According to CCSD(T)//ωB97X-D3(BJ), the gas-phase dissociative electron attachment e⁻ + HiPr-fmd → iPr-fmd + H⁻ (parent molecule: N,N'-diisopropylformamidine) (remark: not checked against measurements) has a thermodynamic threshold energy at 0 K of 3.36 eV.

According to PBEsol on r2SCAN geometries, an additional zinc atom in the amorphous Ga$_2$O$_3$ matrix (electron chemical potential at midgap) (remark: not checked against measurements; a learned potential made the glass) has an equilibrium charge state of 2 e.

According to r2SCAN meta-GGA, a Ga atom (neighbours O at 1.82, 1.83, 1.88 and 1.90 Å; nearest metal Ga at 2.84 Å; 2.56 Å from the defect) at interstitial H (charge +1; as a hydroxyl; nearest metals Ga at 2.4 Å, Ga at 2.5 Å, Ga at 2.5 Å, Ga at 2.6 Å and In at 3.2 Å) in amorphous In-Ga oxide (In:Ga = 1:1) (remark: not checked against measurements; a learned potential made the glass; without the cell's charged background, about 0.2 eV higher per unit of positive charge; with the core hole its sign may differ) has a Ga 1s binding energy shift without final-state effects, relative to the Ga average in the defect-free film of 0.18 eV and a defect-induced initial-state shift in the Ga 1s binding energy of the same atom of 0.24 eV.

According to r2SCAN with HSE06 band edges, the point defect Ni$_\text{i}$ in cubic Dy$_2$O$_3$ (dysprosium oxide) (Ia$\bar{3}$, No. 206) (remark: a lower state may be missing) has a 0–0 transition energy for hole capture starting from charge state +1 of 2.75 eV, a Franck–Condon shift for hole capture at charge +1 of 1.62 eV and a free-to-bound emission linewidth at room temperature (hole capture in charge state +1) of 0.73 eV.

According to rev-vdW-DF2//r2SCAN+rVV10, BCl3 adsorbed on fluorinated monoclinic ZrO2(001), with 7.5 bridging F per nm² (coverage 0.93 per nm², intact) (remark: not checked against measurements; partly dissociated, with a bond stretched by over 18%) has an E$_{ads}$ (negative for stable adsorption) of -1.10 eV.

According to HSE06 hybrid DFT, an N vacancy with added H and F near the interface of Si3N4 on the polar faces of GaN (1.2 Å inside the a-Si$_3$N$_4$ layer, measured from interface 1 with the Ga-face (0001) of GaN) (remark: one site in one model; one charge is only metastable; this method missed its lab check) has an E$_t$ − E$_v$ (+1/0), GaN of 4.42 eV and an E$_t$ − E$_v$ (+1/-1), GaN of 3.65 eV.

According to r2SCAN+rVV10, a free-standing (001) film of 6 cation layers cut from brookite (Pbca) TiO2 (indexed on a 9.2 × 5.4 × 5.1 Å cell, with 1 × (3 O replaced by 2 N) on each face per 50 Å² cell) (remark: the same calculation in HSE06 missed its lab check; the k-mesh can miss a band edge) has an ionisation energy I from bulk E$_v$ (mean of top and bottom faces) of 7.40 eV.

At the r2SCAN meta-GGA level, an O atom (bonded to 4 In at 2.15 to 2.33 Å) in amorphous In-Zn-O with In:Zn = 5:1 (pristine, quenched model 7) (remark: such values missed their lab check; a learned potential made the glass) shows a ¹⁷O C_Q of -1.99 MHz and a quadrupole asymmetry parameter η of 0.57.

At the RPBE level, orthorhombic MoCo$_2$B$_4$ (molybdenum cobalt boride) (Immm, No. 71) (remark: not checked against measurements) shows a ρλ along the a axis at constant λ of 14.2 ×10⁻¹⁶ Ω m², a ρλ along the b axis at constant λ of 11.8 ×10⁻¹⁶ Ω m², a resistivity–mean free path product for transport along c, constant-λ approximation of 21.9 ×10⁻¹⁶ Ω m² and an orientation-averaged ρ₀λ figure of merit in the constant-mean-free-path approximation of 14.9 ×10⁻¹⁶ Ω m².

At the PBEsol on HSE06 geometries level, the W$_\text{Hf}$–O$_\text{i}$ center in ordered Hf$_{0.5}$Zr$_{0.5}$O$_2$ (Pc, No. 7) (polar orthorhombic phase, Hf and Zr in alternate (001) planes, charge +1, spin 1/2, about C1 symmetry, nucleus: Hf with 7 O at 2.02 to 2.25 Å, 3.14 Å from the atom with the most spin) (remark: hardly checked against measurements for such a metal; this charge is never the stable one; the isotropic part lacks core polarization) shows an A$_{iso}$(¹⁷⁷Hf) of -1.25 MHz and a dipolar ¹⁷⁷Hf hyperfine coupling constant T (A∥ = a$_{iso}$ + 2T) of -0.22 MHz.

According to r2SCAN meta-GGA, Al on Si's site next to a vacancy of N in Si2N2O (Cmc21) (in its lowest form at each charge) (remark: the supercell may bias an open shell's anisotropy; not checked against measurements) has a lowest diagonal component of the elastic dipole tensor in its principal axes, for charge state -1 and a Fermi level at the valence band edge (positive if it swells the crystal) of -4.8 eV, an intermediate principal value of the force dipole tensor (elastic dipole, positive for dilation of the crystal) in the -1 charge state, E$_F$ at the valence band top of 7.1 eV and a largest eigenvalue of the defect force-dipole tensor at charge -1, with the Fermi level at the valence band edge (positive when the defect expands the lattice) of 14.6 eV.

According to r2SCAN meta-GGA, a Zn atom (bonded to 4 O; 3.85 Å from the defect) at interstitial H (charge -1; as a hydroxyl; nearest metals Zn at 2.3 Å, Zn at 2.4 Å, Zn at 2.5 Å, In at 2.9 Å and Zn at 2.9 Å) in amorphous In-Ga-Zn-O (In:Ga:Zn = 5:1:6) (remark: such values missed their lab check; a learned potential made the glass; it may ionize in a larger cell; metals trap two of the electrons, and in HSE06 such forms are almost never as stable as charge +1; includes a lasting rearrangement of the glass) has a C_Q(⁶⁷Zn) of 20.5 MHz and a quadrupole asymmetry parameter η of 0.66.

At the RPBE//rev-vdW-DF2 level, the dissociation of Si(CH$_3$)$_3$(OC(CH$_3$)(CHC(CH$_3$)(O)))* into acac* and Si(CH$_3$)$_3$* on the Cu(111) surface (acac: acetylacetonate) (remark: the reactant is unbound in this method, so this means little) shows an intrinsic activation energy of the surface step, from the adsorbed reactant of 2.14 eV.

According to RPBE ΔSCF on r2SCAN+rVV10 geometries, an N atom (bonded to 2 C and Ta) of intact adsorbed Ta(NtBu)(NEt2)3 on bare Ir(111) (coverage 0.63 per nm²) (remark: its lab check passed, but had no case like this) has a N 1s binding energy (referenced to the Fermi level, calibrated to one measured line) of 397.79 eV.

According to HSE06 on r2SCAN+rVV10 geometries, wurtzite AlN with 16.7% Ca and 16.7% Ti on the cation sublattice (film orientation (0001), -1% biaxial strain, single quasi-random Al$_{32}$Ca$_8$Ti$_8$N$_{48}$ supercell, lowest unconstrained path located for switching 48 formula units) (remark: not checked against measurements) has an energy barrier to polarisation reversal, ΔE$_b$ of 53.4 meV per formula unit.

According to ωB97M-V/SMD//B3LYP-D4, aqueous Si-O hydrolysis of low-k OSG (cluster model Si(CH$_3$)F$_2$-OSiH$_3$) (associative mechanism in pure water, 3 extra explicit H2O, alternative to the lowest-energy path found) (remark: this method missed its lab check) has a free energy of activation ΔG$_{act}$ (25 °C, max. rise from reactants or any prior minimum) of 77.5 kJ/mol.

According to rev-vdW-DF2, the reaction AlH(CH3)2* → Al(CH3)2* + H* on Al-terminated θ-CuAl2(001) precovered with 2.2 dmap per nm² (1.83 nm² cell, dmap: 1-dimethylamino-2-propoxide) (remark: this method missed its lab check on clean surfaces' barriers; the layer rearranges into a higher form than its reference, and a lower one may exist; the surface itself rearranges) has an intrinsic activation energy of the surface step, from the adsorbed reactant of 0.53 eV.

At the rev-vdW-DF2 level, the reaction SiOC(CH3)(CHC(CH3)(O))* → acac* + Si* on Co/Si-terminated CoSi2(110) (acac: acetylacetonate) shows a d(O–Si) at the transition state for the bond being cleaved of 2.73 Å, a ν$_{imag}$ of the transition state (magnitude, slab frozen) of 111 cm^-1, a net Bader charge of the adsorbate at the transition state of -1.85 e and a ZPE difference between transition state and initial state of -0.02 eV.

At the LAK on r2SCAN geometries level, an O atom (bonded to 2 In, 1 Ga and 1 Zn; to 2 In and 1 Zn without the defect; 3.67 Å from the defect) at interstitial H (charge -1; as H on metal; nearest metals Zn at 1.5 Å, Zn at 1.8 Å, Zn at 1.9 Å, Zn at 2.9 Å and Zn at 3.4 Å) in amorphous In-Ga-Zn-O (In:Ga:Zn = 2:1:3) (remark: such values missed their lab check; a learned potential made the glass; usually not the lowest form at this charge; includes a lasting rearrangement of the glass) shows a ¹⁷O C_Q of -1.00 MHz.

At the r2SCAN-D4/SMD//B3LYP-D4 level, the breaking of the Si-O bond in Si(OH)$_3$-OH with HF$_2$⁻ as the aqueous etching species (2 additional explicit H₂O, etchant at 1 mol L⁻¹, associative reaction path) (remark: this method missed its lab check) shows a ΔG$_{RC}$ relative to isolated reactants (T = 25 °C) of -3.1 kJ/mol, a Gibbs free energy of the first transition state (Si-F bond formation) relative to the separated reactants at 25 °C of 43.5 kJ/mol, a ΔG of the adduct intermediate with respect to the separate reactants at 25 °C of 22.1 kJ/mol, a Gibbs energy of the Si–O cleavage/H-transfer transition state TS2 at 25 °C relative to the reactants at infinite separation of 36.0 kJ/mol and a product-complex free energy at 25 °C, referenced to the free reactants of -13.9 kJ/mol.

According to HSE06 hybrid DFT, the Ca$_\text{Ga}$–Cd$_\text{Ga}$ center in GaN (gallium nitride) (M$_{tot}$ = 1 μ_B at q = +1, M$_{tot}$ = 0 μ_B at q = 0) (remark: the spin is unsure; may be a broken-symmetry spin state; such values missed their lab check) has an effective phonon energy at charge +1, +1/0 configuration coordinate of 29 meV, a Franck–Condon shift d$_{FC}$ in charge state 0, from the geometry of charge state +1 of 0.35 eV, a Huang–Rhys factor for lattice relaxation after the charge-state change +1 → 0, evaluated in charge state 0 of 7.5, an effective phonon energy at charge 0, +1/0 configuration coordinate of 34 meV and an emission FWHM at 0 K for electron capture in charge state +1 of 0.34 eV.

According to HSE06 hybrid DFT, an O atom in an interstitial position near the boundary between monoclinic HfO$_2$(001) and amorphous SiO$_2$ (0.3 Å into the monoclinic HfO2 from interface 2, bonded to 2 O at charge +2, bonded to 2 Hf + 1 Si at charge -2) (remark: one site in one model; this method missed its lab check) has a Fermi level above the monoclinic HfO$_2$ VBM at which charge states 0 and -2 have equal formation energy of 2.51 eV, a depth of the (0/-2) transition level below the m-HfO$_2$ conduction-band edge of 3.17 eV, a defect level (0/-2) above E$_V$ of a-SiO$_2$ of 3.12 eV and an E$_{CBM}$(a-SiO$_2$) − ε(0/-2) of 4.35 eV.

At the HSE06 (partly with r2SCAN force constants) + T-matrix level, the point defect Si$_\text{In}$ in bixbyite In$_2$O$_3$ (Ia$\bar{3}$, No. 206) (S$_6$ site of the In sublattice, net charge +1) (remark: not checked against measurements; the defect's scattering is probably a little low; a charged defect's resonance can depend on the cell's size) shows a frequency of the lowest phonon-scattering resonance, sharp or broad, determined from scattering phase shifts of 4.1 THz.

According to DFT (PBEsol), the band of the Si-O stretch of O bonded to Hf and Si (mixed with the antisymmetric Hf-O stretch of O bonded to Hf and Si; the lower in wavenumber of 2 such; one mode per cell) at the reacting site after the step Hf-O-H* + SiMe3(NMe2) → Hf-O-SiMe3* + HNMe2 (earlier: HfCl4 binds at O-H and loses Cl as HCl, then H2O replaces the grafted group's Cl with OH, releasing HCl (three times)) on α-cristobalite SiO2(101) with 4.9 single silanols per nm² (1.6 nm² cell) (remark: such values missed their lab check in r2SCAN+rVV10; another conformer than in r2SCAN+rVV10; the product may have lower forms) has a ν̃_harm of 958 cm^-1.

At the r2SCAN meta-GGA level, an O atom (bonded to 2 Ga and 1 Zn; 2.95 Å from the defect) at an O vacancy holding one H (charge +1; as H on metal; the missing O was bonded to 2 Ga and 2 Zn; nearest metals Zn at 1.9 Å, Ga at 1.9 Å, Zn at 2.4 Å, Ga at 2.4 Å and Zn at 3.4 Å) in amorphous Ga-Zn oxide (Ga:Zn = 2:1) (remark: such values missed their lab check; a learned potential made the glass) shows a ¹⁷O C_Q of -5.21 MHz and a quadrupole asymmetry parameter η of 0.88.

According to r2SCAN on PBEsol geometries, Zn solute substituting for Nb at the 71° mixed dislocation with Burgers vector 1/2⟨111⟩ in cubic Nb (Im$\bar{3}$m, No. 229) (1/2⟨111⟩(110) slip system, dislocation line along ⟨111⟩, one defect every 8.5 Å along the dislocation) (remark: this method missed its lab check in other metals) has a defect–dislocation interaction energy, with attraction counted as positive of 0.43 eV.

According to LAK on r2SCAN geometries, a metal with a share of the trapped electrons at interstitial H (charge -1; with two electrons trapped on metals) in amorphous In-Ga-Zn oxide (In:Ga:Zn = 1:1:4) (remark: such values missed their lab check; a learned potential made the glass; most sites may ionize in a larger cell; some sites aren't minima in HSE06; some sites include a lasting rearrangement of the glass; most sites are probably less stable than at charge +1) has a ⁷¹Ga nuclear quadrupole coupling constant C_Q (mean absolute value, 5 sites with Ga in that position) of 23.5 MHz, a minimum magnitude of C_Q(⁷¹Ga) over 5 such Ga sites of 11.8 MHz, a max abs(C_Q) of ⁷¹Ga for 5 sites with Ga as that atom of 37.0 MHz and a SD (1σ) of absolute ⁷¹Ga C_Q values (5 Ga sites) of 10.0 MHz.

At the harmonic transition-state theory on RPBE//rev-vdW-DF2 level, the reaction Ru(dmbd)(CO)3* → Ru(dmbd)(CO)2* + CO* on Ru(10-15) precovered with 1.2 dmbd per nm² (1.69 nm² cell, dmbd: 2,3-dimethylbutadiene) (remark: an adsorbed state may be short-lived; only an estimate, as no saddle converged; may be too fast, as any rise to the separated fragments isn't counted) shows a decadic logarithm of the forward rate coefficient in s⁻¹ at 200 °C of 13.0, a decadic logarithm of the forward rate coefficient in s⁻¹ at 300 °C of 13.1 and a decadic logarithm of the forward rate coefficient in s⁻¹ at 400 °C of 13.0.

According to HSE06-D3(BJ)//r2SCAN+rVV10, the etch step HF(g) → F (on 1 Cu) + H (on 1 O), with the surface's Cu-Cu, Cu-Cu and Cu-Cu formed, and Cu-Cu, Cu-Cu, Cu-Cu, Cu-Cu, Cu-Cu and Cu-Cu parted (HF splitting its H-F bond, starting over Cu and O) on bare Cu2O(111) (1.24 nm² cell) (remark: the starting surface has a lower form; the surface is metastable, as it has a lower form) has a calculated HOMO–LUMO gap of the thin slab before the step, including surface states of 2.05 eV, a position of the slab's highest filled level prior to reaction, with the vacuum level set to zero of -5.84 eV, a slab LUMO energy vs. vacuum before the reaction step of -3.79 eV and a calculated HOMO–LUMO gap of the thin slab with the reaction products adsorbed, including surface states of 2.04 eV.

According to r2SCAN meta-GGA, a Zn atom (neighbours O at 1.95, 1.99 and 2.03 Å; H at 1.65 Å; nearest metal Ga at 2.74 Å; 1.65 Å from the defect) at an O vacancy with one H 2.1 Å away (charge -1; as H on metal; the missing O was bonded to 2 Ga and 1 Zn; the metals nearest to the vacant site are Ga at 1.4 Å, Ga at 1.4 Å, Zn at 1.9 Å, Ga at 3.8 Å and In at 3.8 Å) in amorphous InGaZnO4 of low density (5.24 g/cm³) (remark: not checked against measurements; a learned potential made the glass; metals trap two of the electrons, and in HSE06 such forms are almost never as stable as charge +1; without the cell's charged background, about 0.2 eV higher per unit of positive charge; with the core hole its sign may differ) has a Zn 1s binding energy shift without final-state effects, relative to the Zn average in the defect-free film of 0.47 eV and a defect-induced initial-state shift in the Zn 1s binding energy of the same atom of 0.26 eV.

According to r2SCAN-D4//ωB97X-D3(BJ), the gas-phase dissociation ZrCl3(dmae) → ZrCl2(dmae) + Cl (dmae: 2-dimethylaminoethoxo) (remark: not checked against measurements) has a dissociation energy at 0 K of 4.97 eV.

According to rev-vdW-DF2, a bilayer of PtSSe (Se-Pt-S from the bottom) on PtSSe (S-Pt-Se from the bottom) sliding from AbC AcB to AbC BaC stacking (sites lettered from the bottom, anions in capitals) (remark: the same calculation in r2SCAN+rVV10 missed its lab check; sensitive to the choice of valence shells) has a width of a shear domain wall in the Frenkel–Kontorova model of 2.97 nm.